InAlPAs in Cc, monoclinic, neutral As vacancy defect, 32-atom cell
functional: PBEsol
remark: doubtful
total magnetic moment per cell: 0.333 μ_B
maximum spin magnetic moment on a single atom: 0.030 μ_B

Heusler MnRh<sub>2</sub>Sn, (110) surface, 6.6 Å film
functional: r2SCAN
magnetic moment per atom: 1.19 μ_B/atom

intermetallic TaRu<sub>2</sub>Al in P4/mmm, tetragonal
functional: PBE
atomic volume: 14.8 Å^3/atom

stannic sulfide, substitutional Br impurity at the S site in a sheet, 1 in 24
functional: PBE+D3(BJ)
work function φ: 5.45 eV

zirconium gallium bismuth telluride (Zr<sub>2</sub>GaBiTe<sub>2</sub>) in P-4m2, tetragonal, neutral Ga vacancy defect, 24-atom cell, from the pure elements
functional: rev-vdW-DF2
remark: doubtful: it includes the strain energy of another functional's geometry
formation energy E<sub>f</sub>: 0.27 eV

intermetallic NbW in Cmmm, orthorhombic, (100) surface, 6.5 Å film
functional: PBE
mean nearest-neighbour (NN) spacing: 2.663 Å
geometric slab thickness excluding atomic radii: 4.788 Å
minimum nearest-neighbour distance: 2.627 Å

intermetallic CoNi<sub>2</sub>Al<sub>3</sub> in P-3m1, trigonal, (10-10) surface, 10.5 Å film
functional: r2SCAN
theoretical electronic band gap: 0.00 eV

FePdSi4 in R-3m
functional: PBEsol
remark: without LO-TO splitting
top zone-centre optical mode: 400 1/cm